First-principles data

Formula  Symmetry  System  Functional  Remark  Result  measured
Ge5Te6  R-3m  -  DFT (r2SCAN)  -  phonon energy below which half of the resistivity at 77 K lies 8.2 meV  -
V2C  P-3m1  -  DFT (r2SCAN)  -  compliances at 0 K (S11 + S12) 1.82 1/TPa; compliances at 0 K (S13) -0.40 1/TPa; compliances at 0 K (S33) 2.30 1/TPa  -
AgSnO(PO4)  C2/c, #15  -  DFT (r2SCAN)  -  formation energy -1.79 eV per atom  -
GeSiSe3  C2/m, #12  hole transport  HSE06 with spin–orbit coupling  -  Seebeck coefficient at 600 K (doping 1e+18 per cm³) 632 μV/K; Seebeck coefficient at 600 K (doping 1e+19 per cm³) 434 μV/K; Seebeck coefficient at 600 K (doping 1e+20 per cm³) 237 μV/K; Seebeck coefficient at 600 K (doping 1e+21 per cm³) 45 μV/K  -
strontium yttrium oxide  Fd-3m, #227  T/K = 600  DFT (r2SCAN)  -  median free path (heat carriers) 49 nm; median speed (heat carriers) 3.0 km/s; median lifetime (heat carriers) 13 ps  -
Li4Al3Ge3O12I sodalite  -  T/K = 300  DFT (r2SCAN)  -  frequency below which heat is carried in 100 nm grains (50%) 79 cm-1; frequency below which heat is carried in 100 nm grains (90%) 167 cm-1  -
CsSn2Br5  I4/mcm  electrons  r²SCAN with spin–orbit coupling  -  Seebeck coefficient at 900 K (doping 1e+18 per cm³) -609 μV/K; Seebeck coefficient at 900 K (doping 1e+19 per cm³) -411 μV/K; Seebeck coefficient at 900 K (doping 1e+20 per cm³) -221 μV/K; Seebeck coefficient at 900 K (doping 1e+21 per cm³) -103 μV/K  -
C  R-3m  -  r²SCAN+rVV10  has imaginary modes; without LO-TO splitting  highest zone-center phonon 1593 cm⁻¹  C (diamond, Fd-3m): highest zone-centre phonon 1331 cm⁻¹ (Raman)
zinc-blende GeSi  -  -  HSE06 with spin–orbit coupling  -  undoped Seebeck coefficient (600 K) -71 μV/K; undoped Seebeck coefficient (900 K) -39 μV/K  -
Cs2LiNbS4  P-1  holes  HSE06 with spin–orbit coupling  -  Seebeck coefficient at 900 K (doping 1e+18 per cm³) 782 μV/K; Seebeck coefficient at 900 K (doping 1e+19 per cm³) 584 μV/K; Seebeck coefficient at 900 K (doping 1e+20 per cm³) 386 μV/K; Seebeck coefficient at 900 K (doping 1e+21 per cm³) 190 μV/K  -
alpha-stannous fluoride  -  -  DFT (r2SCAN)  -  mean phonon frequency (Sn) 119 cm-1; mean phonon frequency (F) 223 cm-1  -
Mg15ZnO16  P4/mmm, #123  T/K = 600  DFT (r2SCAN)  -  median free path (heat carriers) 29 nm; median speed (heat carriers) 5.5 km/s; median lifetime (heat carriers) 4.4 ps  -
NaLiY2F8  Cmcm, #63  -  DFT (r2SCAN)  has imaginary modes  most imaginary phonon frequency -54 cm-1; highest phonon frequency 585 cm-1; highest longitudinal phonon frequency at gamma 585 cm-1  -
strontium tetrachloroaluminate  P2/c, #13  -  r²SCAN+rVV10  -  vibrational free energy (50 K) 36 meV/atom; vibrational free energy (100 K) 31 meV/atom; vibrational free energy (200 K) 10 meV/atom; vibrational free energy (298 K) -21 meV/atom; vibrational free energy (600 K) -157 meV/atom; vibrational free energy (1000 K) -396 meV/atom  -
Pt2Te  P63/mmc, #194  -  PBEsol with spin–orbit coupling  -  root mean square Fermi speed 0.61 ×10⁶ m/s; coupling weighted logarithmic mean phonon energy 11 meV; coupling weighted root mean square phonon energy 13 meV; lambda times mean square phonon energy 78 meV²; phonon energy below which half of lambda lies 11 meV; highest phonon energy 24 meV  -
Sr3Nb2O8  R-3m, #166  hole transport  HSE06 with spin–orbit coupling  -  Seebeck coefficient at 300 K (doping 1e+18 per cm³) 759 μV/K; Seebeck coefficient at 300 K (doping 1e+19 per cm³) 561 μV/K; Seebeck coefficient at 300 K (doping 1e+20 per cm³) 363 μV/K; Seebeck coefficient at 300 K (doping 1e+21 per cm³) 169 μV/K  -
lithium metaplumbate  C2/c, #15  negative charge carriers (e⁻)  HSE06 with spin–orbit coupling  -  Seebeck coefficient at 900 K (doping 1e+18 per cm³) -522 μV/K; Seebeck coefficient at 900 K (doping 1e+19 per cm³) -326 μV/K; Seebeck coefficient at 900 K (doping 1e+20 per cm³) -147 μV/K  -
HoCr6Ge6  Amm2  -  DFT (r2SCAN)  without LO-TO splitting  highest zone-center phonon 327 cm⁻¹  -
ScGaCr2O6  R3, #146  T/K = 600  r²SCAN+U  -  lattice thermal conductivity within one 100 nm grain (a) 5.3 W/(m K); lattice thermal conductivity within one 100 nm grain (b) 5.3 W/(m K); lattice thermal conductivity within one 100 nm grain (c) 5.2 W/(m K)  -
ScWN3  R3c, #161  -  DFT (r2SCAN)  -  highest phonon frequency 961 cm-1; mean phonon frequency 394 cm-1; Debye temperature of the mean phonon frequency 757 K; widest phonon gap 64 cm-1; zero point energy 73.3 meV/atom; isochoric specific heat at 298 K 0.337 J/(g K)  -
Ba2ZrF8  Pnma, #62  T/K = 300  DFT (r2SCAN)  -  median free path (heat carriers) 10 nm; median speed (heat carriers) 2.1 km/s; median lifetime (heat carriers) 4.1 ps  -
HIO3  P212121  -  r²SCAN and r²SCAN+rVV10  signs depend on the cell's orientation  Pockels coefficient (r52) -7.00 pm/V; Pockels coefficient (r63) -6.11 pm/V; Pockels coefficient (r41) -5.18 pm/V  -
BaAlTaO5  C2/c, #15  negative charge carriers (e⁻)  r²SCAN with spin–orbit coupling  -  Seebeck coefficient at 600 K (doping 1e+18 per cm³) -765 μV/K; Seebeck coefficient at 600 K (doping 1e+19 per cm³) -567 μV/K; Seebeck coefficient at 600 K (doping 1e+20 per cm³) -368 μV/K; Seebeck coefficient at 600 K (doping 1e+21 per cm³) -166 μV/K  -
Li2VO2(PO4)  Pna21, #33  hole transport  r²SCAN with spin–orbit coupling  The holes are so heavy that they may hop rather than move in bands, which the calculation assumes  Seebeck coefficient at 900 K (doping 1e+18 per cm³) 860 μV/K; Seebeck coefficient at 900 K (doping 1e+19 per cm³) 661 μV/K; Seebeck coefficient at 900 K (doping 1e+20 per cm³) 463 μV/K; Seebeck coefficient at 900 K (doping 1e+21 per cm³) 265 μV/K  -